Simulation summary

orthorhombic Nd3O7Ru (Amm2, no. 38)
functional: r2SCAN
ρ: 6.96 g cm⁻³

triclinic CuS10Ti5 (P-1, no. 2)
functional: r2SCAN
ρ: 3.51 g cm⁻³
E_compound − E_competing phases: 18 meV atom⁻¹
cohesive energy per atom: 4.98 eV per atom
density of states at the Fermi level: 0.37 per eV per atom

monoclinic O8SnTi3 (P2, no. 3)
functional: r2SCAN+U
ρ: 5.06 g cm⁻³
E_compound − E_competing phases: 20 meV atom⁻¹

orthorhombic C2LuNi (Amm2, no. 38)
functional: r2SCAN
ρ: 9.37 g cm⁻³
E_compound − E_competing phases: -43 meV atom⁻¹
cohesive energy per atom: 6.47 eV per atom
density of states at the Fermi level: 0.22 per eV per atom